L10 NiPd in P4/mmm | GGA-PBEsol | electrical resistivity due to phonon scattering at 300 K along the least resistive direction 2.82 μΩ-cm | mean spin polarisation of the phonon-limited current 71 % | magnitude of the mean phonon-limited current spin polarization 71 % | highest spin polarisation of the phonon-limited conductivity along any direction 71 %
PtThTe in P4/nmm | GGA-PBEsol | electrical resistivity due to phonon scattering at 300 K along the least resistive direction 19.21 μΩ-cm | resistivity anisotropy ρ_max/ρ_min 5.95 | electron-phonon resistivity at 77 K in the Ziman approximation 5.71 μΩ-cm | temperature coefficient of resistivity (TCR) due to electron-phonon scattering at 300 K 0.34 % per K | electron momentum relaxation time at 300 K (Drude model) 18.0 fs | PBEsol plasma energy 3.19 eV